Relaxed structures from a DFT study of interstitial B near the interface of HfO2/SiO2 on Si(001) (model 2)

They can include metastable forms and reference structures, such as a clean host or a free molecule. Learned potentials proposed many of the starting structures, and made any amorphous part.

A periodic cell (BH8Hf66O260Si244, charge +2, net moment 1 μB), relaxed in HSE06:
579
Lattice="10.8885 10.8885 0 -10.8885 10.8885 0 -0.2638 -0.329 39.0348" pbc="T T T"
O -2.936 7.987 0.199
O 7.951 7.999 0.236
O 2.746 8.059 0.293
O 2.725 18.962 0.265
O -8.226 13.469 0.376
O 2.669 13.47 0.359
Si 1.638 6.906 0.641
Si -1.874 9.181 0.561
Si 9.021 9.191 0.595
Si -3.531 12.527 0.646
Si 1.643 17.787 0.624
Si -4.047 6.884 0.687
Si 1.582 12.32 0.745
Si 7.341 12.518 0.672
Si -1.918 14.339 0.75
Si -1.926 3.44 0.754
Si 6.838 6.922 0.761
Si -7.058 9.189 0.751
Si 3.841 9.19 0.773
Si -9.318 12.321 0.77
Si 3.75 14.602 0.813
Si -7.162 14.605 0.855
Si -0.125 8.037 1.762
Si -0.116 18.918 1.763
Si -2.867 5.245 1.93
Si -5.424 13.41 1.873
Si 5.458 13.412 1.883
Si -2.864 16.135 1.941
Si -0.125 2.538 1.987
Si -2.804 10.764 2.04
Si -0.116 13.424 1.97
Si 2.599 5.32 2.11
Si -5.529 8.032 2.084
Si 5.354 8.058 2.143
Si -8.223 10.725 2.057
Si 2.664 10.732 2.057
Si 8.085 10.769 2.072
Si 2.619 16.202 2.08
Si -1.432 6.64 3.214
Si -1.425 17.53 3.221
Si 1.208 9.349 3.277
Si -6.797 12.088 3.321
Si 4.088 12.091 3.327
Si -4.2 14.808 3.338
Si 6.688 14.813 3.338
Si 1.213 20.232 3.28
Si 1.193 3.944 3.372
Si 4.012 6.632 3.437
Si -4.197 9.435 3.397
Si 6.698 9.451 3.438
Si -1.375 12.037 3.39
Si 9.515 12.041 3.412
Si 1.206 14.834 3.351
Si 4.02 17.519 3.413
Si -2.782 8.005 4.634
Si -8.227 13.46 4.644
Si 2.659 13.463 4.643
Si -2.776 18.891 4.648
Si -0.139 5.318 4.699
Si 2.59 8.018 4.68
Si -0.058 10.681 4.738
Si -2.795 13.441 4.667
Si 8.089 13.448 4.675
Si -5.53 16.138 4.746
Si 5.358 16.143 4.741
Si -0.128 16.2 4.691
Si 2.599 18.899 4.671
Si -0.052 21.565 4.744
Si -5.543 10.752 4.768
Si 5.339 10.765 4.789
Si -4.146 6.646 6.023
Si 1.255 6.65 6.046
Si -9.564 12.078 6.026
Si 1.32 12.081 6.023
Si -1.465 14.814 6.042
Si -4.145 17.53 6.029
Si 1.262 17.536 6.04
Si -1.47 3.93 6.05
Si -1.448 9.337 6.061
Si -6.931 9.362 6.055
Si 3.953 9.365 6.063
Si -4.15 12.109 6.066
Si 6.737 12.119 6.079
Si -6.906 14.796 6.077
Si 3.982 14.801 6.075
Si -1.442 20.225 6.07
Si -0.064 2.554 7.364
Si -2.818 5.29 7.411
Si 2.618 5.292 7.406
Si -5.54 7.989 7.378
Si -0.087 7.989 7.424
Si 5.348 7.988 7.38
Si -8.256 10.725 7.428
Si -2.81 10.72 7.405
Si 2.627 10.73 7.43
Si 8.079 10.722 7.408
Si -0.066 13.442 7.365
Si -5.512 13.455 7.426
Si 5.373 13.464 7.432
Si -2.813 16.172 7.408
Si 2.619 16.18 7.407
Si -0.08 18.873 7.424
Si 1.269 3.917 8.748
Si -4.178 9.34 8.741
Si 6.711 9.34 8.742
Si -1.433 12.092 8.736
Si 9.457 12.093 8.738
Si 1.269 14.805 8.748
Si -1.452 6.63 8.767
Si 3.989 6.644 8.769
Si 1.264 9.357 8.779
Si -6.871 12.077 8.753
Si 4.014 12.08 8.754
Si -4.159 14.827 8.789
Si 6.727 14.834 8.793
Si -1.45 17.515 8.765
Si 3.99 17.534 8.768
Si 1.269 20.244 8.779
Si -0.107 5.258 10.112
Si -2.817 7.987 10.115
Si 2.636 8.01 10.149
Si -5.527 10.701 10.095
Si -0.135 10.695 10.109
Si 5.36 10.701 10.093
Si -8.228 13.453 10.082
Si -2.75 13.476 10.122
Si 2.658 13.454 10.084
Si 8.138 13.479 10.122
Si -0.107 16.146 10.113
Si -5.539 16.178 10.137
Si 5.348 16.182 10.141
Si -2.816 18.873 10.113
Si -0.132 21.582 10.107
Si 2.638 18.899 10.151
Si -9.624 12.078 11.361
Si -4.126 12.063 11.383
Si 1.263 12.078 11.362
Si 6.762 12.064 11.38
Si -4.162 6.642 11.494
Si 1.228 6.625 11.454
Si -1.493 9.342 11.507
Si -6.869 9.378 11.506
Si 4.018 9.377 11.504
Si -6.877 14.789 11.481
Si 4.011 14.79 11.483
Si -4.161 17.528 11.492
Si 1.229 17.514 11.454
Si -1.492 20.229 11.504
Si -1.416 3.943 11.56
Si -1.415 14.83 11.56
Si 0.022 2.516 12.808
Si 2.6 5.272 12.784
Si -2.857 10.745 12.837
Si 8.031 10.744 12.832
Si -8.306 10.776 12.757
Si 2.581 10.774 12.757
Si -5.444 13.385 12.755
Si 0.022 13.405 12.81
Si 5.444 13.385 12.754
Si 2.6 16.162 12.786
Si -2.845 5.296 12.918
Si -0.149 7.945 12.853
Si -5.466 8.036 12.866
Si 5.42 8.032 12.863
Si -2.843 16.184 12.918
Si -0.148 18.834 12.852
Si 4.004 6.623 14.083
Si 1.257 9.36 14.086
Si -6.919 12.139 14.078
Si -1.396 12.067 14.109
Si 3.97 12.137 14.076
Si 9.491 12.066 14.105
Si 4.007 17.513 14.082
Si 1.258 20.249 14.085
Si 1.377 3.845 14.226
Si -4.159 14.7 14.229
Si 1.378 14.733 14.227
Si 6.729 14.7 14.228
Si -1.547 6.689 14.344
Si -4.223 9.479 14.313
Si 6.665 9.476 14.307
Si -1.543 17.576 14.343
Si -8.075 8.171 15.35
Si -5.928 15.783 15.304
Si 4.961 15.783 15.302
Si -0.358 4.925 15.363
Si 2.809 8.169 15.353
Si -0.239 10.536 15.432
Si -7.495 14.001 15.412
Si 3.397 14 15.409
Si -0.354 15.813 15.366
Si -0.241 21.424 15.43
Si -2.51 2.655 15.529
Si -6.012 10.539 15.525
Si 4.878 10.534 15.52
Si -2.509 13.546 15.531
Si -2.602 8.459 15.684
Si 8.286 8.457 15.679
O -1.467 3.853 15.897
O -7.017 9.298 15.892
O 3.872 9.294 15.891
O -1.466 14.744 15.899
O -1.357 9.467 16.01
O -1.359 20.356 16.007
O 2.095 7.464 16.638
H -10.482 11.172 16.611
H 0.41 11.171 16.612
O 2.103 18.348 16.632
H 5.265 5.247 16.72
O 0.412 5.357 16.711
H 5.263 16.133 16.72
O 0.419 16.24 16.716
O -2.835 12.776 16.936
O 8.05 12.772 16.933
O -5.824 11.282 16.977
O 5.07 11.276 16.972
O -7.09 13.594 16.984
O 3.808 13.593 16.98
O -3.308 8.311 17.183
O 7.58 8.307 17.177
Si 1.18 6.482 17.504
Si 1.186 17.372 17.5
Si -6.235 12.565 17.887
Si 4.656 12.558 17.881
O 0.028 7.378 18.2
O 0.031 18.277 18.182
Si -3.28 12.334 18.425
Si 7.611 12.329 18.423
O 2.106 5.622 18.529
O -3.299 10.697 18.515
O 7.597 10.69 18.513
O 2.11 16.521 18.535
Si -3.308 9.087 18.606
Si 7.578 9.081 18.6
O -4.802 12.937 18.595
O 6.087 12.925 18.597
O -6.978 7.398 19.076
O 3.921 7.371 19.071
O 3.589 12.349 19.118
O -7.292 12.364 19.134
O -6.757 9.931 19.39
O 4.109 9.911 19.381
O -2.238 2.009 19.54
O -4.567 8.539 19.507
O 6.316 8.537 19.5
O -2.022 8.56 19.466
O -2.244 12.903 19.546
O -2.031 19.424 19.465
Si -0.542 7.896 19.595
Si -0.537 18.78 19.583
Si 3.064 6.147 19.694
Si 3.068 17.051 19.697
Si -6.139 8.527 19.862
Si 4.742 8.514 19.854
Si -7.249 11.204 20.219
Si 3.629 11.192 20.206
O 4.142 5.103 20.254
O 0.559 8.776 20.316
O 4.16 16.021 20.255
O 0.559 19.661 20.309
O -0.896 17.463 20.528
O -0.41 3.767 20.575
O -0.907 6.586 20.55
O -0.402 14.641 20.59
O -4.137 16.657 20.724
Si -1.237 2.364 20.789
O -4.123 5.796 20.758
Si -1.236 13.241 20.793
O 2.023 6.554 20.904
O 2.027 17.447 20.91
O -0.152 1.122 20.99
O -8.653 10.758 20.953
O 2.232 10.757 20.957
O -0.159 11.993 20.981
Si -5.485 15.957 21.258
Si 5.41 15.985 21.273
O 4.235 8.343 21.409
O -6.648 8.356 21.416
O 4.601 11.546 21.433
O -6.289 11.549 21.458
Hf -2.634 6.719 21.643
Hf -2.648 17.601 21.588
Hf 1.97 8.492 21.7
O -5.304 14.417 21.673
O 5.587 14.44 21.671
Hf 1.977 19.387 21.694
Hf 0.238 5.225 21.796
O -3.884 10.486 21.821
O 7.005 10.483 21.797
Hf 0.23 16.118 21.795
Si -9.868 11.414 21.913
Si 1.015 11.411 21.913
O -2.098 2.411 22.175
O -2.087 13.282 22.187
O -1.8 8.67 22.314
O -1.812 19.553 22.285
Si -5.23 11.094 22.545
Si 5.657 11.089 22.52
O -4.086 7.93 22.624
O 6.793 7.916 22.58
O -1.719 5.437 22.749
Si -3.229 9.327 22.748
Si 7.643 9.314 22.721
O -10.196 9.997 22.69
O 0.696 10.002 22.707
O -1.742 16.333 22.712
O -5.821 5.73 22.795
O 5.071 5.71 22.779
O -9.237 12.458 22.927
O 1.627 12.475 22.919
O 0.578 7.331 22.975
O 0.573 18.214 22.973
O -0.013 3.738 23.09
O 2.043 4.998 23.127
O -0.03 14.66 23.121
O 2.045 15.884 23.13
O -7.983 8.162 23.513
O 2.908 8.16 23.514
O -4.877 12.361 23.513
O 6.006 12.356 23.487
Hf -5.976 7.725 23.616
Hf 4.908 7.717 23.588
O 5.309 9.937 23.633
Hf 5.394 14.443 23.6
Hf -5.506 14.456 23.603
O -5.58 9.946 23.664
Hf -1.786 3.317 23.895
Hf -1.795 14.193 23.903
Hf -0.468 8.818 24.017
Hf -0.498 19.697 23.973
Hf 1.614 3.174 24.118
Hf 1.601 14.065 24.124
O -2.923 9.932 24.222
O 7.949 9.901 24.202
O -3.699 3.972 24.272
O -7.201 13.717 24.339
O 3.675 13.718 24.325
O -3.702 14.858 24.282
Hf 1.979 17.416 24.45
Hf 1.972 6.531 24.456
O -1.908 18.551 24.941
O -1.906 7.685 24.96
O -0.137 2.399 25.206
O 3.832 6.536 25.167
O 6.149 7.515 25.241
Hf 6.639 11.289 25.248
O 8.255 12.733 25.247
O -0.141 13.286 25.219
O 3.823 17.459 25.198
O -4.734 7.512 25.278
Hf -4.244 11.29 25.266
O -2.633 12.739 25.281
O 0.66 5.216 25.37
O 0.034 10.22 25.436
O 0.669 16.113 25.381
O -0.007 21.11 25.379
O 0.679 7.808 25.614
O 0.678 18.704 25.618
O -1.786 4.465 25.907
O -5.653 15.262 25.897
O -1.779 15.345 25.923
O 5.228 15.275 25.859
O 2.034 3.317 26.141
Hf -0.907 6.318 26.111
Hf -0.909 17.201 26.113
O -5.055 12.844 26.235
O 5.823 12.859 26.18
O 2.029 14.201 26.152
Hf -1.101 0.828 26.274
Hf 7.558 8.575 26.337
Hf -1.082 11.707 26.3
Hf -3.708 3.594 26.389
Hf -3.331 8.574 26.38
O -5.201 10.026 26.45
O 5.67 10.041 26.431
Hf -6.976 13.633 26.45
Hf 3.928 13.664 26.409
Hf -3.712 14.468 26.384
O -2.693 10.519 26.614
O 8.185 10.515 26.578
Hf 5.196 6.316 26.721
Hf -5.675 6.307 26.751
Hf 0.226 3.683 27.014
Hf -9.762 9.379 27.047
Hf 0.221 14.585 27.027
Hf 1.185 9.386 27.141
O 3.087 8.801 27.214
O -7.559 11.854 27.237
O -7.861 8.889 27.323
O 3.353 11.898 27.279
O -1.832 18.518 27.438
O -4.021 5.226 27.523
O -1.861 7.594 27.457
O -3.987 16.143 27.504
O -1.149 2.299 27.681
O -1.131 13.172 27.72
O -4.534 7.78 27.828
O 6.365 7.773 27.778
O -0.189 5.523 27.867
O -10.808 10.911 27.855
O 0.072 10.919 27.9
O -0.178 16.446 27.872
Hf -6.38 10.196 28.139
Hf 4.469 10.156 28.121
O 3.859 6.197 28.235
O 3.851 17.15 28.241
O -3.577 13.725 28.331
O 7.262 13.682 28.31
O 3.874 14.435 28.32
O -7.077 14.364 28.35
O 1.119 2.688 28.528
O 0.785 7.977 28.482
O 1.118 13.618 28.553
O 0.8 18.986 28.55
O -4.383 10.147 29.086
O 6.456 10.142 29.051
O 2.371 10.035 29.212
Hf -8.038 12.668 29.202
Hf 2.928 12.818 29.178
Hf -0.925 7.061 29.258
Hf -8.123 7.737 29.272
Hf 2.747 7.714 29.262
O -6.166 11.869 29.314
Hf -0.928 18.059 29.269
Hf -0.379 1.366 29.438
O -8.376 10.389 29.367
O 4.616 11.743 29.449
Hf -3.68 15.491 29.435
Hf -3.712 4.485 29.513
Hf -4.214 12.166 29.55
Hf -0.313 12.252 29.46
O 4.492 8.607 29.593
O -6.4 8.655 29.624
Hf 6.618 12.161 29.583
O 8.63 11.631 29.681
O -2.003 5.426 29.753
Hf -4.465 8.143 29.848
Hf 6.448 8.187 29.797
O -1.97 16.377 29.785
Hf 4.102 4.777 29.946
O -2.221 11.675 29.876
O -4.95 6.034 29.963
O 5.944 6.07 29.962
Hf 4.152 15.693 30.006
O -2.316 8.372 30.095
O -2.304 19.342 30.052
O -5.188 14.217 30.217
O 5.659 14.093 30.252
O 2.689 6.014 30.498
O 1.542 12.148 30.502
O 2.728 16.963 30.504
O -9.475 12.217 30.556
O -0.273 10.377 30.776
O 2.918 14.191 30.811
O -0.326 21.331 30.806
O 2.961 3.215 30.882
O -0.426 2.875 31.042
O -0.159 6.455 31.009
O -0.081 17.394 30.983
O 1.895 8.22 31.108
O -0.351 13.768 31.055
Hf -2.196 10.152 31.229
Hf 1.75 10.19 31.189
Hf -9.191 10.296 31.242
O 1.994 19.223 31.16
Hf 8.573 10.301 31.276
O -3.049 3.82 31.371
O -3.003 14.78 31.416
O 7.011 11.997 31.52
O -4.133 12.173 31.522
Hf -1.205 4.73 31.585
Hf -1.063 15.671 31.559
O 6.824 9.156 31.666
O -4.095 9.264 31.67
Hf 1.35 2.755 32.041
Hf 1.43 13.629 32.036
O 3.469 10.367 32.094
O -7.391 10.839 32.064
Hf -4.616 13.976 32.119
O 4.953 15.628 32.127
O -5.911 15.689 32.147
Hf 1.548 6.541 32.258
Hf 6.153 13.769 32.319
Hf 1.62 17.488 32.267
O 0.79 4.605 32.492
O -5.378 7.367 32.506
O 0.873 15.521 32.465
O 5.337 7.493 32.697
O 1.21 11.648 32.913
O 4.661 12.556 32.872
O -9.776 11.645 32.961
Si -6.078 6.013 33.139
Si -4.652 8.693 33.09
Si 6.221 8.781 33.138
Si 4.735 6.06 33.173
O -1.991 10.348 33.206
O 8.88 10.348 33.247
O -1.886 5.382 33.301
Si 4.248 11.069 33.306
O -1.828 16.259 33.267
O 3.261 17.222 33.344
O 3.172 6.21 33.388
Si -6.699 10.934 33.477
O 0.584 7.602 33.606
O -5.841 12.399 33.577
O 0.586 18.463 33.627
O -5.694 9.73 33.79
O 5.418 10.035 33.757
O -3.442 8.451 34.134
O 7.43 8.438 34.169
O 6.57 14.226 34.178
O 1.622 2.624 34.44
Si 1.731 11.826 34.44
O 1.648 13.525 34.388
O -4.619 14.113 34.397
O 5.662 5.748 34.467
O -5.22 5.788 34.471
Si -9.277 11.822 34.486
Si 8.566 9.547 34.624
Si -2.306 9.556 34.592
O -7.808 11.162 34.647
O 3.213 11.247 34.581
B -5.378 13.001 34.69
Si -1.577 16.016 34.827
Si -1.637 5.151 34.867
O -0.668 3.834 35.005
O -0.632 14.699 34.973
Si 0.043 7.652 35.11
Si 0.039 18.528 35.13
Si -4.476 4.55 35.211
O -0.955 8.926 35.226
O -0.96 19.794 35.238
Si -4.518 15.524 35.344
O -0.858 6.381 35.532
Si 0.858 14.459 35.543
O -0.884 17.256 35.543
Si 0.81 3.586 35.579
O 0.802 11.305 35.635
O -2.971 15.725 35.603
O -2.995 4.963 35.705
O -10.2 11.315 35.679
O 1.646 4.917 35.812
O -2.976 10.43 35.799
O 7.918 10.4 35.849
O 1.649 15.813 35.778
O 1.327 7.558 36.122
O 1.325 18.428 36.136
O 5.474 15.167 36.487
O -5.392 15.254 36.627
Si 1.911 6.196 36.797
Si 1.942 17.065 36.792
O 0.715 2.681 36.905
O 0.758 13.555 36.866
O 3.531 6.228 36.977
Si 0.263 12.012 37.006
O 3.556 17.078 36.963
Si 0.193 1.151 37.061
O -1.338 11.958 37.068
O -1.401 1.105 37.151
Si -2.525 10.874 37.3
Si 8.328 10.87 37.342
Si 4.696 16.076 37.569
Si 4.637 5.271 37.677
O -3.746 11.598 38.104
O 7.093 11.557 38.15
O 1.127 5.912 38.19
O -1.912 9.64 38.166
O 8.979 9.648 38.203
O 1.145 16.773 38.179
O 0.871 11.348 38.33
H -1.813 3.503 38.406
O -5.108 6.052 38.389
O -10.045 11.359 38.356
H -1.811 14.394 38.395
O 3.901 4.152 38.529
O 5.719 6.137 38.475
O 3.957 14.996 38.484
H 4.211 9.44 38.594
H -6.699 9.457 38.575
